## CuInSe<sub>2</sub> (copper indium diselenide) (space group P3m1)
r2SCAN+rVV10 results
energy of formation: -0.5 eV/atom
observed: CuInSe2 (I-42d): formation enthalpy = -200 kJ/mol

## Y<sub>2</sub>VRu<sub>5</sub>Si<sub>2</sub> (space group P4/mbm)
r2SCAN results
mean Bader basin volume (Y): 13.4 Å³
mean Bader basin volume (V): 10.7 Å³
mean Bader basin volume (Ru): 19.4 Å³
mean Bader basin volume (Si): 10.8 Å³

## Cr6GaAs (space group R-3)
r2SCAN results
elastic constant (C15): -3.8 GPa

## LiSrP (space group P-6m2)
r2SCAN results
field gradient Vzz (Li): 0.42 ×10²¹ V/m²
field gradient's asymmetry (Li): 0.00
quadrupole coupling size (Li): 0.403 MHz
highest NQR line (Li): 0.202 MHz
field gradient Vzz (Sr): -4.73 ×10²¹ V/m²
field gradient's asymmetry (Sr): 0.00